| crystal | symmetry | case | theory | remark | result | experiment |
|---|---|---|---|---|---|---|
| Hf₂TaC₃ | Pnma | V_{C} (q = 0) | r2SCAN | - | change of the net moment by a vacancy 0.00 μB | - |
| Ag₂HgGeTeSe₃ | Cm | V_{Te} (q = 0) | r2SCAN+rVV10 | - | change of the net moment by a vacancy 0.00 μB | - |
| Hf₃N₄ | I4/mmm | - | r2SCAN | - | net magnetic moment 0.00 μB per atom | - |
| Al2CO | R-3m | interstitial Ni | r2SCAN, against HSE06's band edges | - | defect's donor level, below the conduction-band bottom 1.63 eV; defect's deepest level, from the nearer band edge 0.12 eV | - |
| Cu₂CdIn₂Se₅ | Cm | - | r2SCAN | - | shear modulus 21 GPa; Young's modulus 56 GPa | - |
| Ba3Pt4As4 | Immm | - | r2SCAN | - | volume 23.6 Å³ per atom | - |
| LaZnGa₃ | I-4m2 | - | r2SCAN | - | formation energy -0.59 eV per atom | - |
| Cs2SnTe4 | Pnma | - | r2SCAN+rVV10 | - | volume 41.7 Å³ per atom | - |
| TiMo3Sb4O4F36 | P1 | - | r2SCAN+rVV10 | - | volume 14.1 Å³ per atom | - |
| UFeB4 | Pbam | (001) surface | r2SCAN+rVV10 | - | surface energy 3.07 J/m² | - |
| Mg₁₅HgGe₈Si₈N₃₂ | P1 | - | r2SCANh | - | calculated band gap with spin-orbit coupling 3.52 eV; density 4.24 g/cm³; energy above competing phases 84 meV/atom | - |
| TaVCo | Amm2 | - | r2SCAN | - | net magnetic moment 0.00 μB per atom | - |
| Co₂₃Rh₂₄IrAs₂₄ | Pm | - | r2SCAN | - | volume 13.0 Å³ per atom | - |
| GdMg | P4/mmm | (101) slab | r2SCAN | on (101), next to Gd and Mg | energy of CH4's fragments side by side in r2SCAN -0.91 eV | - |
| BiScTe₃ | R3m | - | r2SCAN+rVV10 | - | density 6.55 g/cm³; energy above competing phases 25 meV/atom; cohesive energy 3.69 eV/atom | - |
| Li6Nb2O7 | P-1 | (104) surface | r2SCAN | - | surface energy 0.89 J/m² | - |
| Na3Mo2N5 | I41 | - | HSE06 | - | calculated band gap 2.74 eV | - |
| TlMgBr₃ | Cmcm | - | r2SCAN | - | density 5.40 g/cm³; energy above competing phases 16 meV/atom; cohesive energy 2.97 eV/atom | - |
| TiSe₃ | P2₁/m | - | r2SCAN+D4 | - | exfoliation energy 18.18 meV/Å² | - |
| Y₃Ge₇ | Cmmm | - | r2SCAN | - | net magnetic moment 0.00 μB per atom | - |
| Ca₂PF | R-3m | - | r2SCAN | - | density 2.59 g/cm³; energy above competing phases 214 meV/atom; cohesive energy 4.32 eV/atom | - |
| SrCd₂ | Imma | (011) slab | r2SCAN | on (011), next to Cd and Sr | barrier to splitting adsorbed H2 in r2SCAN 0.58 eV; barrier to splitting gaseous H2 in r2SCAN 0.518 eV; transition-state energy for splitting H2 in r2SCAN 0.52 eV | - |
| C₅H₈O₄ | P2₁/c | - | HSE06 | - | calculated least direct gap 4.83 eV | - |
| Ge₃TeS₂ | C2/m | - | r2SCAN+rVV10 | - | formation energy -0.19 eV per atom | - |
| Ce₃Rh₄Si₄ | Immm | (103) slab | r2SCAN | - | surface energy 1.47 J/m² | - |
| ErCoSn | Pnma | - | r2SCAN | - | density 9.36 g/cm³; energy above competing phases 27 meV/atom; states at Fermi level 0.53 per eV per atom | - |
| W₂B | I4/mcm | - | r2SCAN | - | formation energy -0.27 eV per atom | formation enthalpy -66.9 kJ/mol (tetragonal, 298 K) |
| CdAlSbTe | R3m | - | an optimally tuned hybrid with spin-orbit coupling | - | calculated band gap 1.69 eV | - |
| Cd2SiAs4 | Pnma | (001) surface | RPBE | on (001), C next to Cd, O to As | barrier to splitting gaseous CO2 in RPBE 2.228 eV; transition-state energy for splitting CO2 in RPBE 2.23 eV | - |
| Cu₄AuZn | C2/m | slab: large | r2SCAN | −0.46 eV on another face | adsorption energy of H by r2SCAN -0.20 eV | - |
| SmAg₂Si₂ | I4/mmm | (112) slab | r2SCAN | - | adsorption energy of H by r2SCAN -0.38 eV; adsorption energy of OOH by r2SCAN 2.27 eV; adsorption energy of H less that of OOH by r2SCAN -2.65 eV | - |
| Dy₂Mn₃Si₅ | P4/mnc | - | r2SCAN | - | bulk modulus 108 GPa | - |